First-principles data

Within GGA-PBEsol, In$_5$Al$_3$AsPSb$_6$ in Pm is found to have an E$_{form}$ of -0.1 eV atom⁻¹.
Within DFT-LDA, a free-standing 2D crystal of PbSe in Cmcm (1L) (remark: doubtful: it includes the strain energy of another functional's geometry) is found to have an E$_{form}$ of -0.4 eV atom⁻¹.
Si$_8$GeCSn$_6$ in Amm2 was studied in GGA-PBE, where its E$_{form}$ equals 0.3 eV atom⁻¹.
Cd2Zn6S6TeSe in Pm was studied in BLYP+D3, where its E$_{form}$ equals -0.8 eV atom⁻¹.
Within optB88-vdW, Zr6C2PN in R3 is found to have an E$_{form}$ of -1.1 eV atom⁻¹.
Within MACE-MPA-0 (machine-learned potential), ScAlO$_3$ in R$\bar{3}$c is found to have an E$_{form}$ of -3.3 eV atom⁻¹.
InGaAsSb in R3m was studied in DFT-LDA (remark: doubtful: it includes the strain energy of another functional's geometry), where its E$_{form}$ equals -0.1 eV atom⁻¹.
gamma-CuBr in F-43m was studied in PET-OMAD-S (machine-learned potential), where its E$_{form}$ equals -0.3 eV atom⁻¹. Experiment gives it a formation enthalpy of -104.6 kJ/mol, or -0.5421 eV/atom (298 K).
Ca$_4$Hf$_3$SnO$_{12}$ in P$\bar{1}$ was studied in DFT-LDA, where its E$_{form}$ equals -3.5 eV atom⁻¹.
Within GGA-PBEsol, Zr4InGa in P-6m2 (remark: doubtful: it includes the strain energy of another functional's geometry) is found to have an E$_{form}$ of -0.4 eV atom⁻¹.
Zn$_3$CdSe$_4$O$_{12}$ in P$\bar{1}$ was studied in DFT-LDA, where its E$_{form}$ equals -1.3 eV atom⁻¹.
Within SevenNet-0+D3(BJ) (machine-learned potential), a free-standing 2D crystal of BiSbSe$_3$ in R3m (1L) is found to have an E$_{form}$ of -0.3 eV atom⁻¹.
Within DFT-LDA, NbSSe in R3m (remark: doubtful: it includes the strain energy of another functional's geometry) is found to have an E$_{form}$ of -1.1 eV atom⁻¹.
LaNiBN in P4/nmm was studied in GGA-PBEsol, where its E$_{form}$ equals -1.0 eV atom⁻¹.
Within GGA-PBEsol, K2H4O2BrCl5 in P1 is found to have an E$_{form}$ of -1.1 eV atom⁻¹.
Within PET-OMAD-S (machine-learned potential), BIn$_3$Sb$_2$As$_2$ in Amm2 is found to have an E$_{form}$ of 0.1 eV atom⁻¹.